Relaxed structures from a DFT study of interstitial O near the interface of SiO2 on 4H-SiC(11-20)

They can include metastable forms and reference structures, such as a clean host or a free molecule. Learned potentials proposed many of the starting structures, and made any amorphous part.

A periodic cell (C80H4O58Si106, charge +2), relaxed in r2SCAN:
248
Lattice="10.6618 0 0 0 10.0772 0 0.455 0.5969 26.1351" pbc="T T T"
C 8.1 2.114 0.515
Si 2.798 0.157 0.61
C 2.825 2.08 0.574
C 6.412 9.519 0.608
Si 8.113 0.212 0.702
Si 4.567 5.192 0.714
C 4.544 7.08 0.656
C 10.04 7.222 0.736
Si 6.335 7.625 0.654
Si 1.019 2.635 0.756
Si 6.326 2.724 0.761
C 0.928 4.531 0.771
C 6.331 4.596 0.81
Si 9.915 5.353 0.774
C 1.079 9.515 0.751
Si 1.165 7.671 0.882
Si 9.016 2.731 2.124
Si 0.118 0.173 2.215
Si 5.44 0.151 2.154
Si 3.694 2.67 2.174
C 3.678 4.553 2.237
C 7.26 7.109 2.221
Si 3.71 7.715 2.243
Si 9.036 7.772 2.225
C 3.667 9.618 2.194
C 9.005 9.659 2.226
C 5.457 2.039 2.256
C 0.116 2.057 2.254
C 9.02 4.621 2.263
Si 1.905 5.164 2.277
Si 7.242 5.224 2.298
C 1.974 7.034 2.37
Si 2.792 0.168 3.74
C 2.788 2.06 3.738
C 8.128 2.089 3.719
C 6.348 9.617 3.729
Si 8.118 0.197 3.751
Si 1.006 2.681 3.782
Si 6.345 2.683 3.775
C 1.008 4.562 3.813
C 6.341 4.573 3.812
Si 4.57 5.2 3.772
Si 9.902 5.214 3.795
C 4.601 7.1 3.777
C 9.904 7.116 3.784
Si 1.025 7.72 3.814
Si 6.369 7.733 3.758
C 1.018 9.61 3.764
Si 0.123 0.169 5.299
Si 5.454 0.168 5.283
C 0.121 2.058 5.323
C 5.457 2.06 5.319
Si 3.678 2.683 5.283
Si 9.009 2.694 5.281
C 3.679 4.573 5.318
C 9.009 4.581 5.33
Si 1.905 5.203 5.325
Si 7.234 5.209 5.326
C 1.911 7.098 5.348
C 7.241 7.106 5.317
Si 3.689 7.724 5.301
Si 9.012 7.735 5.309
C 3.679 9.613 5.299
C 9.002 9.626 5.306
Si 2.788 0.167 6.833
Si 8.115 0.174 6.837
C 2.788 2.061 6.84
C 8.118 2.067 6.841
Si 1.01 2.685 6.848
Si 6.342 2.687 6.848
Si 4.571 5.205 6.844
Si 9.9 5.21 6.85
Si 6.346 7.729 6.842
C 1.012 4.573 6.868
C 6.344 4.577 6.871
C 4.573 7.1 6.851
C 9.901 7.107 6.861
Si 1.016 7.727 6.855
C 1.009 9.614 6.856
C 6.338 9.617 6.852
C 5.452 2.064 8.407
C 10.779 2.062 8.405
Si 3.675 2.683 8.369
Si 9.004 2.69 8.375
C 3.681 4.572 8.396
C 9.01 4.578 8.396
Si 1.906 5.201 8.385
Si 7.235 5.211 8.388
C 1.908 7.098 8.4
C 7.234 7.107 8.399
Si 3.683 7.722 8.372
Si 9.007 7.731 8.381
C 3.672 9.61 8.397
C 8.997 9.619 8.399
Si 5.447 10.248 8.39
Si 10.775 10.248 8.38
C 2.783 2.054 9.92
C 8.112 2.065 9.935
Si 1.007 2.679 9.93
Si 6.339 2.69 9.936
C 1.017 4.568 9.938
C 6.352 4.58 9.944
Si 4.578 5.199 9.916
Si 9.904 5.206 9.911
C 4.579 7.094 9.92
C 9.903 7.104 9.935
Si 1.011 7.727 9.901
Si 6.351 7.735 9.923
C 0.997 9.614 9.944
Si 2.778 10.241 9.92
Si 8.098 10.25 9.924
C 6.321 9.623 9.969
Si 3.669 2.668 11.439
Si 1.923 5.192 11.444
C 1.919 7.094 11.448
Si 3.696 7.713 11.426
C 5.444 2.077 11.512
C 10.769 2.058 11.506
Si 8.997 2.689 11.457
C 3.689 4.559 11.475
C 9.024 4.579 11.46
Si 7.248 5.221 11.458
C 7.252 7.121 11.481
Si 9.022 7.736 11.456
C 3.664 9.595 11.499
C 8.969 9.619 11.485
Si 10.74 10.241 11.457
Si 5.433 10.267 11.515
C 4.618 7.067 12.95
Si 1 7.721 12.9
C 2.744 1.994 12.953
C 8.089 2.063 13.014
Si 1.008 2.702 13.026
Si 6.352 2.73 13.03
C 1.062 4.587 13.013
C 6.381 4.601 13.025
Si 4.602 5.167 12.994
Si 9.926 5.212 12.967
C 9.946 7.095 13.029
Si 6.372 7.76 13.006
C 0.948 9.577 13.031
Si 2.686 10.192 12.971
Si 8.099 10.244 13.037
C 6.271 9.658 13.116
O 2.174 6.909 14.238
Si 3.607 2.592 14.442
Si 3.773 7.591 14.44
C 10.71 2.108 14.544
Si 8.971 2.773 14.454
C 9.037 4.646 14.502
Si 1.983 5.183 14.51
Si 7.286 5.32 14.504
C 7.27 7.171 14.528
C 9.045 9.573 14.534
Si 10.71 10.306 14.537
C 5.441 2.109 14.609
C 3.73 4.504 14.588
Si 9.032 7.72 14.561
C 3.12 9.295 14.66
Si 5.716 10.349 14.813
H 8.555 9.929 15.446
C 4.025 9.958 15.52
H 2.916 2.132 15.659
O 1.002 5.234 15.776
O 4.73 7.379 15.76
O 0.37 2.573 15.917
O 5.471 2.748 15.918
O 6.393 5.071 15.854
Si 10.033 5.372 15.927
O 9.711 6.979 15.888
O 6.481 9.445 15.948
O 8.485 2.369 15.982
Si 4.967 4.328 16.035
Si 6.355 7.784 16.035
O 0.733 9.96 16.001
Si 2.084 9.176 16.279
O 3.547 10.04 16.737
Si 9.733 2.851 16.947
O 9.67 4.472 17.226
O 1.851 7.913 17.227
O 4.322 4.653 17.449
O 6.913 7.385 17.489
O 9.77 2.078 18.317
Si 1.817 7.814 18.898
O 8.642 8.793 18.948
Si 4.578 4.248 19.006
Si 7.173 8.093 18.959
O 5.896 9.086 19.123
O 4.033 2.765 19.233
O 3.389 8.018 19.208
O 6.154 4.29 19.309
O 0.659 8.873 19.306
O 1.48 6.422 19.648
O 3.693 10.403 19.669
Si 9.35 2.09 19.89
O 3.797 5.268 19.945
Si 4.463 9.028 19.88
Si 9.859 9.158 19.987
O 7.796 2.434 20.081
O 1.731 2.033 20.223
O 7.156 7.081 20.195
Si 3.316 1.75 20.25
O 9.716 0.623 20.4
Si 6.91 3.671 20.614
O 10.169 3.186 20.73
Si 2.474 5.708 20.752
Si 0.999 2.997 21.303
O 7.752 4.849 21.309
O 1.704 4.448 21.375
O 9.744 8.37 21.378
O 4.682 8.624 21.418
Si 7.163 6.315 21.627
O 5.837 3.208 21.701
O 3.721 1.823 21.803
O 2.995 6.671 21.947
O 5.641 6.302 22.196
Si 4.413 7.349 22.385
Si 5.022 2.215 22.664
O 8.113 6.984 22.745
O 1.031 2.31 22.773
Si 8.993 8.338 22.815
O 5.899 0.915 22.979
O 7.999 9.572 23.107
Si 7.196 0.65 23.914
O 8.075 2.018 23.92
O 4.387 7.875 23.903
O 4.567 2.935 24.022
O 10.041 3.765 24.035
O 10.138 8.272 23.96
Si 0.862 3.133 24.157
O 2.231 4.018 24.33
O 7.587 4.556 24.427
Si 8.643 3.298 24.734
Si 3.646 3.671 25.111
Si 3.953 8.345 25.376
Si 10.299 8.976 25.399
O 6.473 10.459 25.371
O 4.311 5.102 25.53
Si 7.763 5.79 25.497
O 7.445 7.415 25.462
O 0.964 9.953 25.525
O 3.868 9.985 25.476
O 9.143 10.109 25.518
O 0.76 2.449 25.627
H 6.007 2.871 25.739
O 9.373 5.644 25.674
O 2.466 7.737 25.705
H 1.91 5.527 26.036

A periodic cell (C80H4O58Si106), relaxed in r2SCAN:
248
Lattice="10.6618 0 0 0 10.0772 0 0.455 0.5969 26.1351" pbc="T T T"
C 8.104 2.114 0.514
Si 2.804 0.155 0.612
C 2.826 2.078 0.576
C 6.418 9.52 0.607
Si 8.119 0.212 0.703
Si 4.572 5.189 0.711
C 4.551 7.078 0.653
C 10.047 7.222 0.728
Si 6.343 7.625 0.654
C 1.084 9.514 0.745
Si 1.021 2.634 0.759
Si 6.331 2.725 0.761
C 0.933 4.53 0.768
C 6.337 4.597 0.806
Si 9.921 5.353 0.773
Si 1.171 7.67 0.879
Si 9.022 2.73 2.128
Si 0.126 0.173 2.215
Si 5.449 0.151 2.155
Si 3.698 2.669 2.177
C 3.685 4.553 2.232
C 7.27 7.109 2.213
Si 3.719 7.714 2.242
Si 9.046 7.772 2.223
C 3.675 9.618 2.187
C 9.014 9.66 2.221
C 5.463 2.039 2.251
C 0.121 2.057 2.253
C 9.028 4.622 2.258
Si 1.912 5.164 2.278
Si 7.25 5.225 2.299
C 1.982 7.034 2.361
Si 2.802 0.169 3.741
C 2.796 2.061 3.733
C 8.136 2.09 3.713
C 6.358 9.617 3.719
Si 8.129 0.196 3.753
Si 1.014 2.681 3.786
Si 6.353 2.684 3.776
C 1.018 4.563 3.809
C 6.351 4.574 3.806
Si 4.579 5.2 3.774
Si 9.912 5.214 3.797
C 4.613 7.101 3.767
C 9.916 7.117 3.773
Si 1.037 7.721 3.813
Si 6.381 7.733 3.758
C 1.028 9.611 3.756
Si 0.135 0.17 5.303
Si 5.467 0.169 5.281
C 0.131 2.061 5.319
C 5.467 2.062 5.311
Si 3.687 2.685 5.286
Si 9.019 2.694 5.286
C 3.691 4.575 5.311
C 9.021 4.582 5.323
Si 1.916 5.204 5.331
Si 7.245 5.21 5.33
C 1.926 7.1 5.336
C 7.256 7.106 5.304
Si 3.703 7.725 5.3
Si 9.027 7.735 5.308
C 3.691 9.615 5.285
C 9.015 9.627 5.297
Si 2.801 0.169 6.831
Si 8.131 0.174 6.842
C 2.799 2.064 6.829
C 8.13 2.068 6.833
Si 4.583 5.207 6.849
C 4.591 7.102 6.833
C 9.92 7.108 6.843
Si 6.366 7.729 6.84
C 1.022 9.618 6.845
C 6.354 9.618 6.831
Si 1.021 2.687 6.857
Si 6.352 2.689 6.852
C 1.027 4.576 6.866
C 6.358 4.578 6.863
Si 9.914 5.211 6.854
Si 1.034 7.729 6.856
C 5.462 2.067 8.393
C 10.792 2.067 8.402
Si 3.684 2.688 8.372
Si 9.016 2.69 8.381
C 3.695 4.577 8.388
C 9.026 4.578 8.386
Si 1.919 5.209 8.399
Si 7.252 5.211 8.395
C 1.927 7.105 8.382
C 7.263 7.107 8.379
Si 3.704 7.726 8.366
Si 9.035 7.73 8.379
C 3.687 9.615 8.372
C 9.016 9.619 8.389
Si 5.463 10.249 8.377
Si 10.793 10.25 8.39
C 2.792 2.062 9.903
C 8.119 2.062 9.919
Si 1.016 2.691 9.949
Si 6.348 2.693 9.939
C 1.033 4.58 9.943
C 6.368 4.581 9.938
Si 4.594 5.207 9.924
Si 9.917 5.206 9.92
C 4.619 7.099 9.879
C 9.93 7.106 9.914
Si 1.049 7.729 9.916
Si 6.378 7.732 9.913
C 1.012 9.622 9.934
C 6.346 9.622 9.924
Si 2.793 10.246 9.913
Si 8.118 10.252 9.931
Si 3.675 2.683 11.436
C 9.025 4.553 11.44
C 2.01 7.102 11.399
Si 3.751 7.72 11.402
Si 9.036 7.76 11.434
C 5.453 2.08 11.489
C 10.772 2.08 11.508
Si 8.998 2.681 11.457
C 3.708 4.563 11.464
Si 1.947 5.209 11.475
Si 7.258 5.215 11.476
C 7.279 7.116 11.461
C 3.681 9.61 11.45
C 8.991 9.64 11.495
Si 5.443 10.265 11.463
Si 10.774 10.261 11.481
C 10.107 7.035 12.776
C 2.739 2.032 12.911
Si 9.969 5.18 12.928
C 4.668 7.049 12.897
Si 1.159 7.747 12.916
C 8.089 2.08 13.014
C 6.375 4.599 13.041
Si 4.589 5.172 13.017
Si 6.394 7.768 12.984
C 0.97 9.618 13.019
C 6.294 9.652 13.007
Si 2.749 10.237 12.982
Si 8.064 10.254 13.047
Si 1.025 2.715 13.06
Si 6.331 2.711 13.055
C 1.091 4.599 13.054
O 10.033 7.373 14.171
Si 3.553 2.606 14.442
Si 3.836 7.689 14.369
Si 8.985 2.803 14.453
C 9.036 4.712 14.5
Si 7.269 5.348 14.528
C 2.078 7.22 14.481
C 3.7 9.532 14.464
Si 10.654 10.215 14.547
C 5.344 2.057 14.575
C 10.719 2.055 14.588
C 3.694 4.51 14.607
Si 1.944 5.354 14.612
C 7.186 7.213 14.591
Si 5.414 10.241 14.589
C 8.871 9.704 14.655
Si 8.808 7.888 15.089
H 8.425 10.347 15.421
H 2.856 2.079 15.631
O 0.872 5.226 15.841
O 4.639 7.255 15.764
O 3.015 9.511 15.774
O 5.449 2.7 15.894
O 6.409 5.013 15.882
Si 1.774 8.403 15.93
O 0.521 9.434 15.885
O 6.093 9.482 15.885
O 8.457 2.409 15.972
O 0.357 2.471 15.988
Si 4.96 4.291 16.006
Si 9.921 5.425 16.029
Si 6.142 7.836 16.035
O 9.343 6.943 16.38
Si 9.707 2.823 16.955
O 9.608 4.418 17.279
O 1.679 7.601 17.32
O 4.32 4.609 17.444
O 6.775 7.508 17.491
O 9.699 2.031 18.331
Si 1.719 7.773 18.924
Si 4.534 4.24 18.995
Si 7.093 8.157 18.956
O 8.558 8.87 18.964
O 3.306 7.988 19.219
O 5.817 9.134 19.201
O 4.082 2.725 19.254
O 0.598 8.888 19.317
O 6.096 4.355 19.366
O 3.561 10.381 19.669
O 1.375 6.457 19.813
Si 9.299 2.091 19.894
O 3.669 5.204 19.934
Si 4.354 9.02 19.882
Si 9.806 9.184 19.98
O 7.747 2.456 20.099
Si 3.287 1.75 20.241
O 1.716 2.099 20.221
O 7.133 7.116 20.18
O 9.667 0.638 20.453
Si 6.875 3.701 20.629
O 10.124 3.183 20.744
Si 2.41 5.693 20.81
Si 0.951 3.002 21.32
O 7.74 4.873 21.311
O 9.7 8.374 21.367
O 4.571 8.633 21.433
O 1.633 4.454 21.475
Si 7.149 6.343 21.602
O 5.827 3.236 21.746
O 3.714 1.805 21.796
O 2.992 6.611 22.016
O 5.63 6.324 22.177
Si 4.389 7.346 22.392
Si 5.005 2.21 22.659
O 8.087 6.995 22.747
O 1.002 2.28 22.782
Si 8.977 8.342 22.807
O 5.893 0.915 22.978
O 7.99 9.577 23.118
Si 7.187 0.658 23.912
O 8.072 2.023 23.92
O 4.406 7.87 23.915
O 4.548 2.905 24.032
O 10.043 3.765 24.043
O 10.129 8.276 23.951
Si 0.859 3.119 24.157
O 2.227 4.004 24.333
O 7.592 4.558 24.426
Si 8.643 3.299 24.737
Si 3.643 3.662 25.116
Si 3.961 8.344 25.379
Si 10.303 8.975 25.392
O 6.474 10.466 25.373
O 4.316 5.094 25.526
Si 7.768 5.793 25.495
O 7.45 7.417 25.46
O 0.971 9.95 25.516
O 3.872 9.984 25.474
O 9.151 10.112 25.517
O 0.759 2.444 25.632
H 6.015 2.879 25.734
O 9.378 5.649 25.671
O 2.472 7.737 25.699
H 1.916 5.524 26.033

A periodic cell (C80H4O58Si106, charge -1, net moment 1 μB), relaxed in r2SCAN:
248
Lattice="10.6618 0 0 0 10.0772 0 0.455 0.5969 26.1351" pbc="T T T"
C 8.11 2.117 0.504
Si 2.816 0.156 0.615
C 2.832 2.08 0.567
C 6.429 9.523 0.606
Si 8.13 0.213 0.708
Si 4.581 5.192 0.718
C 4.563 7.079 0.661
C 10.062 7.226 0.734
Si 6.351 7.629 0.661
C 1.099 9.516 0.743
Si 1.027 2.635 0.751
Si 6.336 2.725 0.757
C 0.941 4.533 0.758
C 6.345 4.598 0.803
Si 9.93 5.356 0.774
Si 1.188 7.672 0.885
Si 9.026 2.73 2.121
Si 5.456 0.143 2.154
Si 0.139 0.172 2.211
C 5.465 2.036 2.239
C 0.123 2.055 2.236
Si 3.701 2.669 2.174
C 3.691 4.552 2.229
C 7.28 7.108 2.213
Si 9.054 7.773 2.232
C 3.684 9.616 2.184
C 9.024 9.66 2.218
C 9.035 4.621 2.25
Si 1.918 5.162 2.275
Si 7.257 5.225 2.299
Si 3.733 7.716 2.252
C 1.992 7.034 2.366
Si 2.805 0.168 3.734
C 2.794 2.058 3.721
C 8.134 2.087 3.695
C 1.034 9.607 3.746
C 6.363 9.617 3.713
Si 8.129 0.193 3.752
Si 1.014 2.678 3.772
Si 6.352 2.682 3.767
C 1.02 4.559 3.798
C 6.353 4.572 3.798
Si 4.583 5.2 3.776
Si 9.915 5.213 3.792
C 4.617 7.098 3.775
C 9.92 7.112 3.774
Si 1.038 7.72 3.822
Si 6.384 7.736 3.757
Si 0.136 0.155 5.294
Si 5.47 0.165 5.272
C 0.124 2.051 5.294
C 5.459 2.058 5.293
Si 3.683 2.68 5.276
Si 9.014 2.69 5.269
C 3.689 4.569 5.305
C 9.018 4.576 5.309
Si 1.915 5.201 5.322
Si 7.243 5.207 5.325
C 1.927 7.093 5.341
C 7.257 7.103 5.305
Si 3.703 7.722 5.309
Si 9.031 7.733 5.309
C 3.692 9.611 5.282
C 9.017 9.62 5.287
Si 2.795 0.161 6.828
Si 8.125 0.168 6.82
C 2.788 2.057 6.813
C 8.117 2.06 6.808
Si 1.01 2.679 6.831
Si 6.342 2.682 6.833
C 1.018 4.567 6.843
Si 4.574 5.204 6.847
Si 9.906 5.204 6.84
C 4.586 7.096 6.842
C 9.915 7.098 6.847
Si 6.358 7.727 6.84
C 1.022 9.609 6.833
C 6.351 9.612 6.818
C 6.347 4.571 6.851
Si 1.029 7.725 6.858
C 5.445 2.056 8.369
C 10.777 2.053 8.364
Si 3.671 2.682 8.359
Si 9.002 2.68 8.352
C 3.677 4.57 8.384
C 9.008 4.568 8.361
Si 1.905 5.198 8.374
Si 7.235 5.205 8.383
C 1.919 7.091 8.397
C 7.249 7.098 8.377
Si 3.695 7.723 8.373
Si 9.024 7.722 8.379
C 3.681 9.61 8.37
C 9.012 9.609 8.366
Si 5.455 10.236 8.363
Si 10.791 10.236 8.368
C 2.777 2.058 9.896
C 8.094 2.051 9.886
Si 0.998 2.669 9.903
Si 6.323 2.684 9.912
C 1.01 4.561 9.901
C 6.327 4.572 9.914
Si 4.566 5.205 9.925
Si 9.893 5.199 9.888
C 4.586 7.098 9.908
C 9.922 7.09 9.912
Si 1.034 7.714 9.93
Si 6.362 7.729 9.905
C 1.017 9.597 9.91
C 6.339 9.615 9.908
Si 2.789 10.239 9.903
Si 8.115 10.233 9.897
C 10.73 2.003 11.419
Si 3.661 2.692 11.432
Si 8.973 2.671 11.416
C 8.953 4.56 11.385
Si 1.926 5.209 11.414
Si 7.211 5.206 11.44
C 7.273 7.1 11.44
Si 3.707 7.723 11.437
Si 9.05 7.723 11.445
C 8.997 9.601 11.44
Si 10.772 10.206 11.44
Si 5.444 10.259 11.444
C 5.434 2.075 11.47
C 3.693 4.575 11.491
C 1.938 7.095 11.481
C 3.677 9.613 11.454
C 0.884 4.474 12.763
C 2.727 2.071 12.928
Si 0.957 2.629 12.93
Si 9.844 5.209 12.871
C 4.652 7.07 12.925
C 8.075 2.054 12.973
Si 6.322 2.708 13.023
C 6.38 4.592 13.04
C 9.966 7.088 12.989
Si 1.093 7.719 13.048
Si 6.399 7.75 12.955
C 1.01 9.611 13.008
C 6.318 9.641 12.978
Si 8.096 10.227 12.971
Si 2.777 10.255 12.987
Si 4.592 5.198 13.055
O 1.196 4.724 14.126
Si 8.979 2.75 14.409
Si 3.895 7.753 14.423
C 10.708 2.053 14.52
Si 3.544 2.669 14.472
C 9.096 4.629 14.48
Si 7.34 5.315 14.518
C 7.284 7.177 14.509
Si 9.051 7.695 14.514
C 3.753 9.591 14.479
C 9.009 9.553 14.454
Si 10.7 10.242 14.494
C 5.345 2.079 14.561
C 2.124 7.305 14.647
Si 5.476 10.266 14.559
C 3.817 4.574 14.716
Si 2.187 5.51 15.126
H 8.514 9.926 15.358
H 2.863 2.154 15.672
O 9.766 6.943 15.832
O 4.795 7.333 15.766
O 6.238 9.52 15.821
O 3.115 9.634 15.816
O 8.468 2.328 15.934
O 0.352 2.541 15.905
O 5.566 2.692 15.88
O 6.547 5.021 15.921
O 0.588 9.587 15.889
Si 5.114 4.278 16.03
Si 10.156 5.343 15.96
Si 6.341 7.874 15.974
Si 1.844 8.576 16.001
O 1.123 5.312 16.365
Si 9.696 2.825 16.897
O 9.582 4.429 17.201
O 6.984 7.554 17.437
O 1.761 7.807 17.402
O 4.44 4.622 17.452
O 9.724 2.058 18.294
Si 7.222 8.163 18.929
Si 4.609 4.281 19.009
Si 1.804 7.863 19
O 8.675 8.899 18.986
O 5.922 9.109 19.188
O 4.125 2.782 19.282
O 3.394 8.018 19.303
O 6.166 4.384 19.395
O 0.711 8.985 19.433
O 3.715 10.424 19.66
O 1.435 6.516 19.831
Si 9.36 2.142 19.864
O 3.744 5.278 19.907
Si 4.476 9.047 19.905
Si 9.888 9.25 20.027
O 7.808 2.483 20.108
O 7.247 7.103 20.145
Si 3.353 1.769 20.245
O 1.773 2.079 20.215
O 9.728 0.708 20.468
O 10.208 3.25 20.671
Si 6.933 3.715 20.654
Si 2.485 5.735 20.799
Si 1.016 3.027 21.286
O 7.804 4.879 21.338
O 1.735 4.463 21.433
O 9.757 8.433 21.402
O 4.683 8.682 21.463
Si 7.22 6.36 21.584
O 3.75 1.825 21.805
O 5.872 3.246 21.754
O 3.063 6.649 22.009
O 5.695 6.353 22.146
Si 4.463 7.378 22.398
Si 5.041 2.228 22.672
O 8.141 7.013 22.736
O 1.018 2.319 22.752
Si 9.013 8.366 22.827
O 5.922 0.93 22.981
O 8.01 9.589 23.123
Si 7.215 0.672 23.921
O 8.098 2.036 23.909
O 4.454 7.872 23.927
O 4.572 2.929 24.032
O 10.056 3.781 24.033
O 10.155 8.28 23.97
Si 0.873 3.138 24.143
O 2.247 4.016 24.316
O 7.606 4.568 24.421
Si 8.659 3.311 24.74
Si 3.654 3.672 25.119
Si 3.982 8.347 25.389
Si 10.318 8.982 25.411
O 6.494 10.482 25.371
O 4.324 5.104 25.526
Si 7.776 5.798 25.499
O 7.455 7.421 25.457
O 0.984 9.954 25.513
O 3.889 9.987 25.471
O 9.162 10.117 25.515
O 0.775 2.451 25.609
H 6.025 2.892 25.724
O 9.387 5.657 25.667
O 2.489 7.743 25.697
H 1.923 5.529 26.025

A periodic cell (C80H4O58Si106, charge -1, net moment 1 μB), relaxed in r2SCAN:
248
Lattice="10.6618 0 0 0 10.0772 0 0.455 0.5969 26.1351" pbc="T T T"
C 8.11 2.123 0.508
Si 2.812 0.162 0.608
C 2.829 2.086 0.571
C 4.557 7.085 0.645
C 6.424 9.528 0.604
Si 8.126 0.22 0.704
Si 4.578 5.196 0.708
C 10.056 7.23 0.73
Si 6.349 7.633 0.651
C 1.093 9.521 0.743
Si 1.024 2.64 0.752
Si 6.336 2.733 0.756
C 0.939 4.538 0.761
C 6.344 4.605 0.8
Si 9.927 5.36 0.772
Si 1.181 7.677 0.878
Si 9.027 2.737 2.126
Si 0.133 0.179 2.214
Si 5.454 0.158 2.152
C 5.468 2.046 2.241
C 0.125 2.062 2.243
Si 3.702 2.676 2.174
C 3.691 4.559 2.224
C 7.275 7.116 2.207
Si 3.725 7.719 2.24
Si 9.052 7.778 2.224
C 3.681 9.624 2.181
C 9.021 9.666 2.215
C 9.033 4.628 2.252
Si 1.917 5.168 2.275
Si 7.255 5.231 2.296
C 1.989 7.039 2.358
Si 2.808 0.173 3.739
Si 8.134 0.202 3.749
C 2.801 2.066 3.724
C 8.14 2.095 3.704
C 6.363 9.622 3.711
Si 1.019 2.687 3.782
Si 6.357 2.689 3.772
C 1.024 4.568 3.8
C 6.356 4.579 3.797
Si 4.583 5.205 3.772
Si 9.917 5.219 3.795
C 4.617 7.105 3.762
C 9.921 7.121 3.769
Si 1.042 7.725 3.815
Si 6.385 7.738 3.756
C 1.034 9.615 3.75
Si 0.14 0.174 5.301
Si 5.471 0.172 5.277
C 0.136 2.065 5.308
C 5.471 2.065 5.299
Si 3.692 2.688 5.284
Si 9.024 2.699 5.282
C 3.695 4.579 5.303
C 9.026 4.586 5.314
Si 1.919 5.208 5.329
Si 7.249 5.212 5.326
C 1.927 7.104 5.335
C 7.258 7.11 5.296
Si 3.705 7.729 5.303
Si 9.03 7.739 5.308
C 3.695 9.618 5.279
C 9.02 9.631 5.285
Si 2.805 0.172 6.833
Si 8.135 0.178 6.833
C 2.804 2.066 6.819
C 8.134 2.071 6.82
Si 6.357 2.691 6.846
C 6.361 4.58 6.85
Si 4.586 5.209 6.85
C 4.588 7.105 6.834
C 9.918 7.111 6.839
Si 6.363 7.731 6.838
C 1.027 9.62 6.838
C 6.358 9.62 6.818
Si 1.026 2.692 6.855
C 1.03 4.58 6.853
Si 9.918 5.214 6.852
Si 1.034 7.732 6.864
C 5.468 2.066 8.377
C 10.799 2.071 8.389
Si 3.688 2.689 8.37
Si 9.024 2.695 8.375
C 3.699 4.577 8.377
C 9.03 4.583 8.376
Si 1.924 5.207 8.397
Si 7.252 5.211 8.389
C 1.92 7.106 8.39
C 7.251 7.107 8.369
Si 3.696 7.726 8.379
Si 9.027 7.733 8.38
C 3.691 9.615 8.368
C 9.021 9.622 8.366
Si 5.466 10.25 8.372
Si 10.799 10.255 8.388
C 2.8 2.058 9.892
C 8.132 2.07 9.906
Si 1.027 2.697 9.946
Si 6.356 2.69 9.93
C 1.044 4.583 9.925
C 6.366 4.577 9.917
Si 4.588 5.203 9.926
Si 9.931 5.212 9.918
C 4.583 7.097 9.903
C 9.918 7.108 9.908
Si 1.03 7.734 9.934
Si 6.356 7.728 9.91
C 1.02 9.625 9.925
C 6.351 9.619 9.905
Si 2.8 10.243 9.922
Si 8.129 10.253 9.91
Si 3.679 2.678 11.432
Si 9.031 2.698 11.448
C 9.045 4.582 11.437
C 7.255 7.103 11.433
Si 9.026 7.738 11.444
C 9.016 9.626 11.437
C 5.459 2.067 11.467
C 10.796 2.093 11.498
C 3.7 4.564 11.456
Si 1.927 5.224 11.479
Si 7.268 5.205 11.451
C 1.915 7.116 11.468
Si 3.694 7.705 11.454
C 3.688 9.591 11.455
Si 5.45 10.25 11.456
Si 10.79 10.286 11.47
C 2.764 2.008 12.895
C 4.607 7.033 12.946
C 8.11 2.05 12.967
Si 6.359 2.687 13.022
C 1.08 4.625 13.015
C 6.399 4.574 12.993
Si 4.608 5.137 13.019
Si 9.966 5.241 12.95
C 9.911 7.121 12.972
Si 6.356 7.732 12.96
Si 0.999 7.792 12.992
C 6.327 9.619 12.973
C 0.989 9.665 13.015
Si 2.79 10.222 13
Si 8.101 10.229 12.975
Si 1.063 2.743 13.103
Si 3.629 2.493 14.428
Si 8.97 2.76 14.421
C 9.032 4.634 14.454
Si 7.291 5.309 14.478
C 7.254 7.167 14.497
Si 3.803 7.683 14.466
Si 9.014 7.71 14.514
C 3.789 9.57 14.512
C 9.005 9.565 14.466
Si 10.684 10.294 14.514
C 5.454 1.994 14.554
C 10.701 2.09 14.575
C 3.873 4.324 14.557
C 1.891 7.606 14.566
Si 5.515 10.216 14.58
Si 2.04 4.814 14.658
O 2.645 6.387 14.88
H 8.494 9.941 15.36
H 2.979 1.978 15.644
O 0.908 5.077 15.819
O 4.776 7.335 15.789
O 6.283 9.484 15.843
O 8.429 2.359 15.94
O 5.591 2.616 15.877
O 6.476 4.985 15.858
Si 9.982 5.334 15.903
O 9.662 6.944 15.859
O 3.141 9.642 15.855
O 0.312 2.473 15.997
Si 5.066 4.187 15.963
Si 6.317 7.838 15.978
Si 1.776 8.706 16.021
O 0.573 9.776 15.967
Si 9.647 2.832 16.926
O 9.544 4.449 17.214
O 4.402 4.537 17.393
O 6.973 7.495 17.439
O 1.677 7.797 17.351
O 9.634 2.083 18.332
Si 1.764 7.846 18.949
Si 7.2 8.138 18.912
Si 4.583 4.259 18.956
O 8.648 8.885 18.981
O 3.353 8.014 19.248
O 5.895 9.082 19.156
O 4.072 2.784 19.299
O 6.14 4.344 19.367
O 0.683 8.966 19.424
O 3.698 10.415 19.628
O 3.742 5.295 19.844
O 1.412 6.492 19.782
Si 9.309 2.129 19.904
Si 4.443 9.028 19.857
Si 9.862 9.235 20.016
Si 3.319 1.743 20.239
O 1.734 2.03 20.223
O 7.76 2.449 20.189
O 7.224 7.102 20.153
O 9.701 0.688 20.478
O 10.176 3.231 20.706
Si 6.88 3.708 20.657
Si 2.477 5.72 20.742
Si 0.999 3.009 21.279
O 7.758 4.87 21.338
O 1.745 4.436 21.382
O 9.735 8.416 21.396
O 4.644 8.666 21.422
Si 7.194 6.357 21.585
O 3.724 1.779 21.802
O 5.802 3.272 21.76
O 3.04 6.629 21.97
O 5.672 6.356 22.155
Si 4.428 7.373 22.367
Si 5.006 2.216 22.662
O 8.123 7.002 22.742
O 1.021 2.325 22.76
Si 8.996 8.356 22.82
O 5.916 0.936 22.972
O 7.997 9.581 23.131
Si 7.203 0.672 23.914
O 8.094 2.032 23.916
O 4.41 7.882 23.898
O 4.539 2.896 24.038
O 10.05 3.785 24.037
O 10.143 8.28 23.966
Si 0.869 3.145 24.143
O 2.236 4.033 24.324
O 7.601 4.567 24.423
Si 8.655 3.311 24.737
Si 3.645 3.673 25.115
Si 3.969 8.351 25.368
Si 10.311 8.985 25.402
O 6.483 10.483 25.37
O 4.327 5.101 25.519
Si 7.774 5.802 25.492
O 7.454 7.426 25.452
O 0.977 9.96 25.515
O 3.878 9.991 25.466
O 9.158 10.121 25.516
O 0.773 2.457 25.612
H 6.024 2.893 25.725
O 9.384 5.661 25.667
O 2.478 7.747 25.692
H 1.919 5.533 26.026
